Computed values

At the r2SCAN+rVV10 level, MgGaTeI2 (R3m) shows an elastic shear modulus of 13 GPa and a Young modulus of 32 GPa.
At the r2SCAN level, Ni2(SeO3)ClF (P212121) shows an elastic shear modulus of 41 GPa and a Young modulus of 103 GPa.
At the r2SCAN level, YCuGaSi (Cmcm) shows an elastic shear modulus of 72 GPa and a Young modulus of 177 GPa.
At the r2SCAN level, monoclinic Cu4Mg2HfTiO8 (C2/c, monoclinic) shows an elastic shear modulus of 50 GPa and a Young modulus of 134 GPa.
At the r2SCAN+rVV10 level, cubic Li7Cu3AlGe4 (P-43m, cubic) shows an elastic shear modulus of 47 GPa and a Young modulus of 113 GPa.
At the r2SCAN level, monoclinic Ge4O3S5 (P2, monoclinic) shows an elastic shear modulus of 19 GPa and a Young modulus of 45 GPa.
At the r2SCAN level, trigonal CdTaNbO6 (P3, trigonal) shows an elastic shear modulus of 52 GPa and a Young modulus of 138 GPa.
According to r2SCAN, rhombohedral Cs6MgTl6Ge6 (R-3, rhombohedral) has an elastic shear modulus of 4 GPa and a Young modulus of 10 GPa.
According to r2SCAN+U, monoclinic vanadium oxysulfate (C2, monoclinic) has an elastic shear modulus of 52 GPa and a Young modulus of 117 GPa.
According to r2SCAN+D4, rhombohedral Hf4AsN4Br2 (R-3m, rhombohedral) has an elastic shear modulus of 28 GPa and a Young modulus of 75 GPa.
At the PBEsol level, orthorhombic ScGaO3 (Pna21, orthorhombic) shows an elastic shear modulus of 66 GPa and a Young modulus of 175 GPa.
At the r2SCAN level, orthorhombic LiMg4MnTi18N24 (Immm, orthorhombic) shows an elastic shear modulus of 192 GPa and a Young modulus of 460 GPa.